Calculated properties

reaction Al(C2H5)3* → Al(C2H5)2* + C2H5* on Al-terminated γ-TiAl(110) precovered with 2.9 CH3CH(CH3)O per nm², 1.37 nm² cell
functional: optB88-vdW//rev-vdW-DF2
remark: the same calculation in rev-vdW-DF2 missed its lab check on clean surfaces' barriers; the saddle has no imaginary mode on a rigid slab; any barrier to entering the layer is left out
transition-state energy referenced to the vapor-phase reactant: -1.06 eV

α-cristobalite SiO2(101) with 4.9 single silanols per nm², band of the Si-O stretch of OH bonded to Al and Si (one mode per cell) at the reacting site before the step Al-O-H* + Hf(NMe2)4 → Al-O-Hf(NMe2)3* + HNMe2 (earlier: AlMe3 monomer binds at O-H and loses Me as CH4, then H2O replaces the grafted group's Me with OH, releasing CH4 (twice)), 1.6 nm² cell
functional: r2SCAN+rVV10
mean bond length ⟨r⟩ of the stretching bonds: 1.690 angstrom
longitudinal Cartesian force constant between the bonded atoms: 17.6 eV/Å²

4H-SiC, defect pair of a C interstitial and a vanadium atom occupying a Si lattice site, 4H polytype, charge +1, spin 1, on the quasi-cubic site of Si, about C3v symmetry, nucleus: Si with 4 C at 1.86 to 1.92 Å, 3.93 Å from the atom with the most spin, mean of 3 alike
functional: DD-PBE0 on HSE06 geometries
remark: the ground state is unsure; the isotropic part lacks core polarization
isotropic ²⁹Si hyperfine parameter A_iso: -12.2 MHz
axial component b of the ²⁹Si hyperfine tensor (A∥ = a + 2b): -1.80 MHz

gas-phase ligand exchange Ti(N(CH3)2)4 + SiH2Cl2 → TiH(N(CH3)2)3 + SiHCl2N(CH3)2
functional: r2SCAN-D4//ωB97X-D3(BJ)
remark: not checked against measurements
heat of reaction ΔH at 298 K: 25.2 kJ mol⁻¹

tetragonal perovskite PbTiO3, Er atom occupying a Pb lattice site, with the pure elements as reservoirs
functional: rev-vdW-DF2 with HSE06 band edges
remark: the guest's 4f shell is frozen; not checked against measurements
formation energy with the Fermi level at midgap: -5.53 eV
defect charge state q (E_F at midgap): 1 e

HfO2 [#29], defect pair of a Si atom occupying a Hf lattice site and an Al atom occupying a Hf lattice site, charge -1, C1 symmetry
functional: PBEsol at r2SCAN's lattice
interatomic distance d_Si–O from the defect Si, averaged over 4 adjacent O atoms: 1.674 angstrom

amorphous indium gallium zinc oxide with an atomic ratio of In:Ga:Zn = 1:4:1, O atom (neighbours Ga at 1.86 Å (which has 4 O), Ga at 1.86 Å (4 O), Ga at 2.08 Å (5 O), Zn at 2.38 Å (4 O); 3.11 Å from the defect) at an O vacancy holding one H (charge -1; as H on metal; the missing O was bonded to 1 In, 1 Ga and 1 Zn; nearest metals Zn at 2.2 Å, Ga at 2.2 Å, In at 2.5 Å, Ga at 2.8 Å and Zn at 3.1 Å)
functional: HSE06 on r2SCAN geometries
remark: such values missed their lab check; a learned potential made the glass; it may ionize in a larger cell; metals trap two of the electrons, and in HSE06 such forms are almost never as stable as charge +1
electric quadrupole coupling constant C_Q of the O-17 nucleus: -3.01 MHz
EFG asymmetry parameter η: 0.69

amorphous indium gallium zinc oxide with an atomic ratio of In:Ga:Zn = 1:1:4, Ga atom (bonded to 4 O; 3.32 Å from the defect) at interstitial H (charge -1; as H on metal; nearest metals Zn at 1.6 Å, Ga at 2.2 Å, Ga at 2.6 Å, Ga at 3.0 Å and Zn at 3.1 Å)
functional: r2SCAN
remark: not checked against measurements; a learned potential made the glass; usually not the lowest form at this charge; includes a lasting rearrangement of the glass; without the cell's charged background, about 0.2 eV higher per unit of positive charge; with the core hole its sign may differ
initial-state Ga 1s core-level binding energy shift relative to the Ga average in the defect-free film: -0.09 eV
Ga 1s binding energy shift without final-state effects, relative to the same atom in the absence of the defect: 0.04 eV

Si2H6* → SiH3SiH2* + H* on the Ni-terminated δ-Ni2Si(100) surface (b < a < c setting) with 5.7 Cl/nm² preadsorbed, 1.05 nm² cell
functional: rev-vdW-DF2
remark: this method missed its lab check on clean surfaces' barriers; the layer rearranges into a higher form than its reference, and a lower one may exist; it may split as it lands; the barrier may be too high, as the path starts above the reactants' lowest state; the saddle has no imaginary mode on a rigid slab
activation energy from the adsorbed reactant: 0.44 eV

rupture of the Si–Cl bond in SiCl2(OH)-Cl by hydrolysis in aqueous medium with HF as promoter, 3 further explicit waters, etchant at 1 mol/L, associative path
functional: r2SCAN-D4/SMD//B3LYP-D4
remark: this method missed its lab check
relative Gibbs energy of the pre-reactive complex (25 °C, separated reactants as zero): 9.4 kJ mol⁻¹

Cu substituting for Ni at the coincidence interface of NiAl(110) with Ru(0001), one solute atom per 0.93 nm², matched at 8:15 surface cells, rotated by 30°, Ru strained by -0.2% and -2.2%
functional: r2SCAN
remark: this method missed its lab check; an idealized interface, with no sites tried inside the Ru; the conductor would break within itself first
ΔW_sep per solute atom (Rice-Wang), solute on the NiAl fracture surface, negative for embrittlement: -0.02 eV
change in work of separation per unit area, solute on the NiAl fracture surface: 0.00 J/m²

HfZrO4 [#7], defect pair of an Y atom occupying a Zr lattice site and an Y atom occupying a Hf lattice site, polar orthorhombic phase, Hf and Zr in alternate (001) planes, charge -1, spin 1/2, about C1 symmetry, nucleus: Y with 8 O at 2.15 to 2.98 Å, part of the defect, 2.38 Å from the atom with the most spin
functional: r2SCAN on HSE06 geometries
remark: this charge is never the stable one; the isotropic part lacks core polarization
⁸⁹Y isotropic hyperfine coupling constant: 1.04 MHz
⁸⁹Y dipolar hyperfine coupling constant T (A∥ = A_iso + 2T): -0.60 MHz

diamond (C), Mg interstitial, charge -2
functional: HSE06
remark: from a small supercell, whose images affect the defect strongly
distance between Mg and its 4th closest C neighbour: 1.90 angstrom
bond-stretching force constant k between Mg and its 4th closest C atom: 16.7 eV/Å²
distance between Mg and its 5th closest C neighbour: 2.02 angstrom
bond-stretching force constant k between Mg and its 5th closest C atom: 9.5 eV/Å²
distance between Mg and its 6th closest C neighbour: 2.03 angstrom
bond-stretching force constant k between Mg and its 6th closest C atom: 8.6 eV/Å²

Si(100)-(2×1), with one H on each dimer atom, etch step (*Si)2(*SiH)SiH → the surface without it + SiH2(g) (SiH2 leaving, with its neighbour's H), 1.18 nm² cell
functional: r2SCAN+rVV10
remark: its k-points omit Γ, so the gap may be too wide
vacuum-referenced highest occupied eigenvalue of the slab prior to the step: -5.26 eV
vacuum-aligned LUMO level of the starting slab: -3.56 eV

bare Si0.5Ge0.5(100), with buckled dimers (p(2×2)), surface Si atom (bonded to Si and 2 Ge, and to C of the adsorbate; 0.4 Å below the adsorbate-free surface's top heavy atom) beside reacted AlMe2Cl (split into CH3AlCl (on Ge and Si) and CH3 (on Si)), coverage 0.82 per nm²
functional: HSE06 ΔSCF on r2SCAN+rVV10 geometries
remark: its lab check passed, but had no case like this; one random arrangement of the alloy; other products may be lower
BE(Si 2p3/2) relative to E_vac of the surface prior to adsorption (single-line experimental calibration): 104.46 eV
Si 2p3/2 core-level shift with respect to the substrate line: 0.24 eV

gaseous SiHMe, name: hydrido(methyl)silicon
functional: binary-encounter-Bethe (BEB) theory on G0W0 levels//ωB97X-D3(BJ)
remark: this method missed its lab check
total electron ionization (EI) cross-section maximum: 7.74 Å²

polar orthorhombic (Pca21) ZrO2 with Y on 6.25% of the cation sites and Mo on 3.12% of the cation sites, stress-free, one quasi-random Zr29Y2MoO64 cell
functional: r2SCAN
direction-averaged clamped-strain static permittivity: 28.0
static dielectric constant along the long a axis at fixed strain: 22.5
static dielectric constant along b at fixed strain: 30.4
static relative permittivity ε_r along the polar c-axis at constant strain: 31.1

Hf-O bond-breaking step in wet etching of HfO2 (modeled by the Hf(OH)3-OHf(OH)3 cluster) by liquid water, 2 further explicit waters, in pure water, hydrolysis
functional: r2SCAN-D4/SMD//B3LYP-D4
remark: this method missed its lab check; includes the metal's uptake of water; the metal may hold too few waters; forms with a further bridge, which can be much lower, were left out
relative Gibbs energy of the pre-reactive complex (25 °C, separated reactants as zero): -79.4 kJ mol⁻¹
ΔG(separated reactants → TS) at 25 °C for Hf–O rupture: -33.1 kJ mol⁻¹
product-complex free energy at 25 °C, referenced to the free reactants: -34.3 kJ mol⁻¹

A-type La2O3, defect pair of a vacancy on the La sublattice and an Al atom occupying a La lattice site, charge -3, atom: O with 1 Al at 1.78 Å and 3 La at 2.45 to 3.06 Å, 1.8 Å from the defect
functional: PBEsol ΔSCF on r2SCAN geometries
remark: such values missed their lab check
O 1s BE shift referenced to the same crystallographic site in the pristine host: -0.19 eV
O 1s XPS chemical shift vs. the mean of all oxygen sites in the defect-free crystal: -0.06 eV

SiH4 adsorption on NiSi(111) terminated by both Ni and Si, bearing 1.9 preadsorbed ethylcyclopentadienyl ligands per nm², 1.54 nm² cell
functional: rev-vdW-DF2
remark: this method missed its lab check on clean surfaces; an adsorbed state may be short-lived; the clean surface's cell may differ in width
coverage-induced change in adsorption energy from the clean surface (positive if weaker): -0.03 eV

the aqueous reaction HF + In(NH2)2(NH3)(NHIn(NH2)2(NH3)) → InF(NH2)2(NH3) + In(NH2)3(NH3), undissociated molecules at 1 mol/L in pure water, no explicit solvent
functional: r2SCAN-D4/SMD//B3LYP-D4
remark: checked against only a few measurements; the continuum hydrates HF too weakly
change in Gibbs energy on reaction at 25 °C: -78.6 kJ mol⁻¹

shorted FeCAP made of (001)-oriented Pca21 Hf0.5Zr0.5O2 and Mo(110) electrodes, 8 cation planes thick, ordered alloy, bcc Mo strained to fit the film, abrupt single-domain model, polarization counted from cubic fluorite, with Ru in place of the metal of the electrode's first plane at its top interface, at the bottom electrode
functional: PBEsol with a finer k-mesh on r2SCAN+rVV10 geometries
remark: the same calculation in r2SCAN+rVV10 missed its lab check; an electrode reconstructed; includes any change in the interface's bonding
electron barrier change ΔΦ_n upon polarization switching (away from the electrode minus toward it): 0.18 eV

gaseous Co(vtms)(CO)(NO), name: carbonyl(nitrosyl)(vinyltrimethylsilane)cobalt
functional: ωB97X-D3(BJ)
shortest Co–C bond length (central atom to ligand): 1.822 angstrom
maximum Co–C distance (central atom to ligand): 2.084 angstrom
R_Co–N: 1.687 angstrom
bond angle ∠(C–Co–N): 115 degrees
C-Co-vtms angle: 114 degrees
N-Co-vtms angle: 131 degrees

gas-phase ligand exchange Hf(N(CH3)2)3Cp + Al(CH3)3 → Hf(N(CH3)2)2(CH3)Cp + Al(N(CH3)2)(CH3)2
functional: ωB97X-D3(BJ)
entropy of activation at 298 K and 1 bar from the separated reactants, singlet pathway: -212.7 J/(mol K)
zero-point energy correction to the transition-state enthalpy relative to separated reactants, singlet pathway: 9.5 kJ mol⁻¹

vitreous In2O3, reaction In-O + HCl → In-Cl + H-O of one molecule with one In-O bond, at one 2.27 Å bond picked as typical, with the attacked In bonded to 5 O, and the leaving O to 4 In at angles of 89°, 92° and 115° to the bond, in the product
functional: r2SCAN+rVV10
remark: a learned potential made the glass; other bonds change too; the molecule falls apart with no barrier
interatomic distance from the attacked In center to the leaving-group O: 3.83 angstrom
distance from the molecule-derived Cl to the attacked In site: 2.70 angstrom
distance d(Cl–H) between the molecule's Cl and the H being transferred: 3.64 angstrom
separation between the departing oxygen and the hydrogen being transferred: 0.99 angstrom

fcc Ag, migration of the Sn_Ag–V_Ag pair, path: the lowest for long-range travel
functional: RPBE
remark: a rival form or path lies close; the same calculation in PBEsol missed its lab check
minimum eigenvalue of ΔP_ij = P_ij(saddle) − ⟨P_ij(ground state)⟩, averaged over orientations, P being the elastic dipole tensor (positive for expansion): 0.0 eV
intermediate principal value of the saddle-point elastic dipole tensor relative to the orientation-averaged ground state (positive = expansive): 0.4 eV
max. principal value of the migration dipole tensor, transition state minus orientational average of the ground state (> 0 for expansion): 4.9 eV

gas-phase DEA channel WF6(thf) + e⁻ → F⁻ + WF5(thf), thf: tetrahydrofuran
functional: PBE0-D3(BJ)//ωB97X-D3(BJ)
remark: not checked against measurements
minimum energy thermochemically required for the reaction at 0 K: 0.48 eV

bare Ti(0001), C atom (in C3H7Si; bonded to 3 H and Si) of reacted SiMe3Cl (split into C3H7Si (on Ti), 2 × H (on Ti) and Cl (on Ti)), coverage 0.84 per nm²
functional: r2SCAN ΔSCF on r2SCAN+rVV10 geometries
remark: not checked against measurements; other products may be lower
work-function-corrected C 1s BE shift (adsorbate-free surface Φ added) relative to C bonded to 3 H and Si in gas-phase TMSCl: -1.16 eV
initial-state part of the C 1s shift (relative to C bonded to 3 H and Si in gaseous SiMe3Cl, after adding the adsorbate-free surface's work function): 0.96 eV
final-state (screening) part of the C 1s shift (relative to C bonded to 3 H and Si in gaseous SiMe3Cl, after adding the adsorbate-free surface's work function): -2.12 eV

amorphous In-Zn oxide (In:Zn = 1:1), In atom (bonded to 5 O; 3.42 Å from the defect) at interstitial H (charge -1; as a hydroxyl; nearest metals Zn at 2.3 Å, Zn at 2.5 Å, In at 2.8 Å, Zn at 3.3 Å and In at 3.3 Å)
functional: r2SCAN
remark: such values missed their lab check, which had only other elements; a learned potential made the glass; it may ionize in a larger cell; metals trap two of the electrons, and in HSE06 such forms are almost never as stable as charge +1
QCC C_Q for In-115: 277 MHz
EFG asymmetry parameter η: 0.16

clean Ru(0001), C atom (bonded to H, 2 C and Hf; one of 6 alike) of intact adsorbed HfCp2Me2, coverage 0.99 per nm²
functional: RPBE ΔSCF on r2SCAN+rVV10 geometries
remark: its lab check passed, but had no case like this; partly dissociated, with a bond stretched by over 18%
C 1s core-level binding energy (CLBE, Fermi-level reference, aligned to one measured peak): 284.50 eV

1L MoS2 + 5.7 O nm⁻², recoil ejection of SO3 from the surface, kick along the outward normal to the group SO3 as a whole with ligands that it shared with its neighbours, which has 1 S-Mo, 1 S-O and 1 O-Mo bonds to the surface and whose S lies 1.18 Å below the highest atom, 1.40 nm² cell at 0 K, one trajectory after a recoil of 3.903 eV
functional: r2SCAN molecular dynamics
remark: may be off, as the trajectory didn't conserve energy well
E_kin,⊥(SO3) at t = 19.75 fs: 2.20 eV
E_kin,⊥(SO3) at t = 43.72 fs: 1.15 eV
E_kin,⊥(SO3) at t = 79.5 fs: 0.63 eV
E_kin,⊥(SO3) at t = 118.5 fs: 0.73 eV
E_kin,⊥(SO3) at t = 160.49 fs: 0.59 eV

MoO2(acac)2 adsorbed on Mo(111), acac: acetylacetonate
functional: RPBE//rev-vdW-DF2
remark: the same calculation in rev-vdW-DF2 missed its lab check on binding energies; some starts fell apart, so it may be short-lived
Gibbs free energy change on adsorption (harmonic) at 400 °C and 10 Pa: -1.00 eV